With PBE+D3, we obtain for cubic AuIn (Fm-3m, No. 225) (remark: doubtful) a ⟨vF⟩ of 13.21 10⁵ m/s.

Calculations on tetragonal GePt₂SiTi₂ (P-4m2, No. 115) (-1.2% uniaxial deformation along [100]) with DFT-PBE yield an E_strained − E_unstrained of 1.474 meV/atom and an applied uniaxial stress (σ > 0 for tension) of -2.180 GPa.

With DFT-PBE, we obtain for monoclinic HfO₆RuSr₂ (C2/m, No. 12) (ε_biax = +1% in the (001) plane) a mean density of states in a window of roughly ±0.2 eV centred on EF of 0.285 states/eV per atom, a spin polarisation in the vicinity of the Fermi level of -98.99 %, a maximum spin magnetic moment on a single atom of 1.403 μ_B, an E_strained − E_unstrained of 1.902 meV/atom and a half-trace of the in-plane stress tensor (compression negative) of 2.496 GPa.

With DFT-PBEsol, we obtain for tetragonal CeSbSi₂Ti₂ (P4mm, No. 99) (remark: doubtful: it includes the strain energy of another functional's geometry) an E_f of -0.4 eV per atom.

With PBE+D3(BJ), we obtain for monoclinic HfSSe (C2/m, No. 12) (sheared by +2.25% between the [010] and [001] axes) a theoretical electronic band gap of 0.3 eV.

With PBE+D3(BJ), we obtain for trigonal S₇SeTaW₃ (P3m1, No. 156) (ε_biax = +1.5% in the (0001) plane) a mean atomic volume of 18 Å^3/atom.

With DFT-PBE, we obtain for YInAlN3 (Imm2) a unit-cell parameter a of 3.213 Å, a unit-cell parameter b of 4.725 Å, a unit-cell parameter c of 9.648 Å, a density of 6.183 g/cm3 and a mean NN distance of 2.192 Å.

Calculations on trigonal GeSi₅ (P3m1, No. 156) ((0001) biaxial strain, ε∥ = +2%, ε⊥ = 0) with HSE06@PBE yield a theoretical direct band gap of 1.030 eV.

Calculations on tetragonal AlCdCuFe (P4mm, No. 99) (at 8 GPa) with DFT-PBE yield a magnetic moment of 0.5 μB per atom.

With PET-OMat-S+D3(BJ) (machine-learned potential), we obtain for monoclinic GaO₃Sc (C2/m, No. 12) (-1% uniaxial deformation along [100]) an E_strained − E_unstrained of 0.564 meV/atom and an applied uniaxial stress (σ > 0 for tension) of -1.459 GPa.

With DFT-PBE, we obtain for A-type Pr2O3 (P-3m1) (-4.5% uniaxial strain along [1-100], other dimensions held) a mean density of states in a window of roughly ±0.2 eV centred on EF of 1.777 states/eV per atom, a spin polarisation in the vicinity of the Fermi level of 100 %, a maximum spin magnetic moment on a single atom of 1.818 μ_B, an E_strained − E_unstrained of 21.64 meV/atom and an applied uniaxial stress (σ > 0 for tension) of -10.55 GPa.

Calculations on monoclinic Cl₄MoV (P2/m, No. 10) with DFT (LDA) (remark: doubtful) yield a mean atomic volume of 17 Å^3/atom.

Calculations on tetragonal BaO₆SrTi₂ (P4/mmm, No. 123) (ε_biax = -1.5% in the (001) plane) with rigid-ion Morse (force field) yield an E_strained − E_unstrained of 4.245 meV/atom and a half-trace of the in-plane stress tensor (compression negative) of -3.721 GPa.

With DFT-PBE, we obtain for trigonal ordered Ge₀.₃₇₅Si₀.₆₂₅ (P3m1, No. 156) a mean atomic volume of 22 Å^3/atom.

With PET-OMat-S (machine-learned potential), we obtain for orthorhombic Hf₂TaY (Pmm2, No. 25) (ε_biax = -2.4% in the (001) plane) a mean atomic volume of 23 Å^3/atom.

With SevenNet-l3i5 (machine-learned potential), we obtain for monoclinic MgO₃Zn₂ (Cm, No. 8) a mean atomic volume of 12 Å^3/atom.

With MACE-MPA-0 (machine-learned potential), we obtain for cubic B₆Sr (Pm-3m, No. 221) a polycrystalline shear modulus in the Voigt-Reuss-Hill approximation of 90.87 GPa, an aggregate Young's modulus Y (VRH) of 229.2 GPa, a C11 of 364.3 GPa, a C12 of 57.72 GPa and a C44 of 63.13 GPa.

With DFT-PBEsol, we obtain for rhombohedral Cl₉In₅ (R-3c, No. 167) (ε_biax = +2.4% in the (0001) plane) (remark: doubtful) a reciprocal of the direction-averaged inverse hole effective mass of 3.579 m_0.

With DFT-PBE, we obtain for Ga4PAs3 (Amm2) (+3.6% uniaxial strain along [100]) a mean atomic volume of 23 Å^3/atom.

Calculations on Sn2Pb3Si3 (P3m1) with MACE-MPA-0 (machine-learned potential) yield a C44 of 12.45 GPa.

With GW (G₀W₀@PBE), we obtain for fluorite CdF₂ a theoretical electronic band gap of 5.6 eV. Experiment gives it a band gap of 8.0 eV (cubic fluorite).

With GW (G₀W₀@PBE), we obtain for hexagonal BrCl₂Na₃ (P-6m2, No. 187) (ε_biax = -1.5% in the (0001) plane) a theoretical direct band gap of 6.443 eV.

With DFT-PBEsol, we obtain for YLuO3 (I4/mcm) (on the lattice of LaLuO3) (remark: doubtful) a theoretical direct band gap of 2.456 eV.

Calculations on rhombohedral La₂NP (R-3m, No. 166) (ε_biax = +1% in the (0001) plane) with DFT-PBE yield an εzz (z normal to the (0001) plane) of -0.765 %.